VRu2Zn [Fm-3m], (110) surface, 4.2 Å film / SevenNet-0 (machine-learned potential) / surface energy: 1.91 J/m²
Ti4Ta4W3 [C2/m, no. 12], (100) facet, 14.4 Å slab / DFT-LDA (remark: doubtful: it includes the strain energy of another functional's geometry) / surface energy: 2.46 J/m²
TaCuGe [Pnma, no. 62], point defect V_Ge^×, 24-atom simulation cell, with respect to the elemental phases / HSE06 hybrid DFT (remark: doubtful: it includes the strain energy of another functional's geometry) / formation energy: 2.19 eV
MgPtIn, (100)-oriented film, roughly 14 angstroms thick / BEEF-vdW / density of states within about 0.2 eV of the Fermi level: 0.276 states/eV per atom
Ru3Rh2CoAl6 [Immm, no. 71], (001) facet, 6.3 Å slab / N12 (remark: doubtful: it includes the strain energy of another functional's geometry) / surface energy: 2.47 J/m²
YAgS2 [P3m1, no. 156] / PET-OMat-S (machine-learned potential) / volume: 23.5 Å³ per atom
CuClI [P-1], (100) surface, 16.2 Å film / PBEsol+D3(BJ) / density of states within about 0.2 eV of the Fermi level: 0.933 states/eV per atom
Zr3Ti3Ge2Si [P-62m, no. 189], (10-10) facet, 18.2 Å slab / HISS / work function: 3.47 eV
LaAgCuGe2 [I-4m2, no. 119] / SevenNet-0 (machine-learned potential) / formation energy: -0.51 eV per atom
Gd2CuPtAl8Ge4 [C2/m, no. 12] / HISS / density of states within about 0.4 eV of the Fermi level: 0.145 states/eV per atom / spin polarisation near the Fermi level: 12.58 % / largest spin moment on one atom: 7.116 μB
Zr2ZnN [Cmcm, no. 63], (100) facet, 4.9 Å slab / HISS / work function: 3.33 eV
LaCu2P2, (10-11)-oriented film, thickness t ≈ 12 Å (ordered-cell indices), Zr substitution at the outermost La sites / HSE06 hybrid DFT / calculated band gap: 0.00 eV